With r²SCAN+rVV10, we obtain for Fm-3m K2PdCl6(111) on Cm InGa3N4(010) [wurtzite (11-20)] a work of separation of 0.57 J/m^2, a minimum interfacial distance of 1.78 Å and an interface dipole Δ of 0.52 eV.
With r²SCAN+rVV10, we obtain for β-gallia-structured Ga₂O₃ (010) covered by Be (0001) (remark: this method failed its lab check) a work of separation of 2.08 J/m^2, an adhesion energy Wad (capped at twice the metal's surface energy) of 2.08 J/m^2 and a wetting angle of 88 deg.
With r²SCAN+rVV10, we obtain for Sc(0001) on ReB2(10−10) (rhenium diboride structure) (remark: this method failed its lab check) a work of separation of 5.01 J/m^2, an adhesion energy Wad (capped at twice the metal's surface energy) of 3.00 J/m^2 and a wetting angle of 0 deg.
With r²SCAN+rVV10, we obtain for P6/mmm NdGa2(10-12) on Fm-3m SrSe(100) (remark: this method failed a lab check: work of separation) a work of separation of 0.98 J/m^2.
Calculations on P-3m1 Nd2O2Se(0001) on R-3m CuAlO2(01-12) with r²SCAN+rVV10 yield a work of separation of 1.00 J/m^2, a minimum interfacial distance of 1.82 Å and an interface dipole Δ of -0.97 eV.
Calculations on tetragonal TiAl₃ (101)/trigonal Ge₂As₂Te₅ (0001) with r²SCAN+rVV10 (remark: this method failed a lab check: work of separation) yield a work of separation of 1.35 J/m^2.
Calculations on TiN (001) covered by Ca (111) with r²SCAN+rVV10 yield a work of separation of 1.14 J/m^2, an adhesion energy Wad (capped at twice the metal's surface energy) of 1.12 J/m^2, a wetting angle of 0 deg and a film–substrate separation of 2.46 Å.
With r²SCAN+rVV10, we obtain for orthorhombic Rb₂Se₃ (010)/spinel Co₃O₄ (100) a work of separation of 0.94 J/m^2, a minimum interfacial distance of 2.36 Å and an interface dipole Δ of -3.24 eV.